Computed values

## bare Cu(111) surface, reaction HfCp(OMe)3 → C8H13HfO3* + H* (by C-H scission; HfCp(OMe)3 = (cyclopentadienyl)trimethoxohafnium), 0.88 nm² cell, gas at 10 Pa
transition-state theory on r²SCAN+rVV10 results
remark: this method missed its lab check on sticking probabilities; crowded by its periodic images; with estimated vibrations
activation energy of the reaction from the adsorbed state, from the local Arrhenius slope at 250 °C: 1.11 eV
log10 of the frequency factor for reaction of the adsorbed molecule in s⁻¹ at 250 °C: 12.3
log10(k/s⁻¹) from the adsorbed state at 250 °C: 1.6
log k_b (base 10, backward reaction, s⁻¹) at 250 °C: 2.5
log10 of the reactive sticking coefficient at 250 °C: -6.4

## Ge(100) slab with H surface coverage of 12.5 atoms per square nanometre, built from the bare p(2×2) surface with buckled dimers, removal of one surface atom as GeH3(g), 1.28 nm² cell
r²SCAN+rVV10 results
remark: not checked against measurements; a rebuilt layer, which a real surface needn't reach; an upper bound
E_removal (easiest site found, any ligands from the surface): 2.74 eV

## bare Mo(110) surface, reaction MoO2Cl2 → MoO2Cl* + Cl* at a full inhibitor layer of CF3COOH (bound by CF3COOH → C2OF3* + O* + ½ H2; 3.9 per nm²), 1.54 nm² cell
optB88-vdW//r²SCAN+rVV10 results
remark: not checked against measurements
ΔE_rxn (separated reactants → adsorbed products): -0.56 eV

## θ-CuAl₂(110) homojunction with Al/Al₂ terminations and an interfacial O coverage of 8.2 atoms nm⁻², listed from the bottom up, close-packed rows parallel
PBEsol + Landauer transport results
remark: the same calculation in r2SCAN missed its lab check on sharp joins of pure metals; an idealized interface
resistance-area product: 1.01 fΩ m²
⟨R⟩, average electron reflection probability: 48.3 %
Landauer G/A: 0.4775 ×10¹⁵ S/m²

## appearance of Cl⁺ from gaseous ZnCl₂ under electron impact (co-products: ZnCl + 2 e⁻)
B2GP-PLYP-D3(BJ)//ωB97X-D3(BJ) results
remark: not checked against measurements
thermochemical reaction threshold ΔE(0 K): 17.19 eV

## La,Ti-codoped polar orthorhombic (Pca2_1) HfO₂ with La on 12.5% and Ti on 6.25% of the cation sites and compensating vacancies on 3.12% of the O sites, stress-free, one quasi-random Hf26La4Ti2O62 cell, lowest unconstrained path found for polarization reversal in 32 formula units
HSE06 on r²SCAN+rVV10 geometries results
remark: not checked against measurements; the polar phase is strongly distorted; its saddle is one of uniform reversal
ΔE_sw (switching barrier): 23.2 meV per formula unit

## gas-phase reaction WCl5 + cyclo[CH2SiH2CH2SiH2] → W(CH2SiH2CH2SiH2Cl)Cl4, second reactant: a molecular model of a carbosilane ring of two Si; surface modeled: a low-k organosilicate
transition-state theory with Eckart tunneling on ωB97M-V//ωB97X-D3(BJ) (ωB97X-V for some structures) results
remark: not checked against measurements; strong spin-orbit coupling is left out
log10(k_∞/k_coll) at 100 °C: -15.4
log10(k_∞/k_coll) at 200 °C: -13.3
log10(k_∞/k_coll) at 300 °C: -11.9
log10(k_∞/k_coll) at 400 °C: -10.9

## the reaction CCHC(C)O* → CCHCO* + C* on Ru(10-15)
rev-vdW-DF2 results
C–C distance at the transition state (breaking bond): 2.09 Å
imaginary frequency of the transition state (magnitude, rigid slab): 234 cm⁻¹
net charge on the adsorbate at the saddle point (Bader partitioning): -1.48 e
zero-point energy contribution to the forward activation barrier: -0.04 eV

## clean TiN(100) surface, reaction [C4H7O]* + MoO2Cl2 → Cl* + [C4H7O]MoO2Cl* at a full inhibitor layer of butanal (bound by butanal → C4H7O* + ½ H2; 5.6 per nm²), 1.78 nm² cell, gas at 10 Pa
transition-state theory on optB88-vdW//r²SCAN+rVV10 results
remark: not checked against measurements; from a constrained structure, not a true saddle; the top may be a constrained point on the way into the layer; with estimated vibrations
log k_b (base 10, backward reaction, s⁻¹) at 400 °C: -0.3

## benzotriazole adsorbed on amorphous Al2O3 with 7.2 OH per nm², coverage 0.90 per nm², intact
r²SCAN+rVV10 results
remark: one small patch, and a learned potential made the glass; the surface is metastable, as it has a lower form
energy cost of deforming the surface to its adsorbed geometry: 0.81 eV
distortion energy of the adsorbate, E_dist,ads: 0.23 eV
interaction energy between the deformed adsorbate and the deformed surface: -2.57 eV
adsorption energy contribution from nonlocal vdW correlation: -0.40 eV

## adsorbate-free amorphous InGaZnO₄, etch step *ZnBr + HBr(g) → *ZnBr-Br + H (on 1 O) (HBr splitting its H-Br bond; once the site has reacted with 1 HBr), at a site with one Zn that starts bonded to O at 1.95, O at 2.03, O at 2.04 and Br at 2.41 Å, 1.16 nm² cell
r²SCAN+rVV10 results
remark: one patch of a glass that a learned potential made
outward supercell dipole with surface-bound products minus that of the starting surface: -0.19 e Å

## tetragonal O₂Zr, Mn incorporated on the Zr sublattice
HSE06 results
remark: this method missed its lab check on levels
zero-phonon line for electron capture in charge state -1: 3.07 eV
relaxation energy for electron capture in charge state -1: 1.90 eV
average vibrational quantum for electron capture by a centre of charge -1: 60 meV
lower bound on the electron–phonon coupling strength (Huang–Rhys S) for electron capture at defect charge -1: 31.5
classical electron capture barrier for charge state -1: 0.18 eV
luminescence peak if a centre of charge -1 captures an electron radiatively: 1.17 eV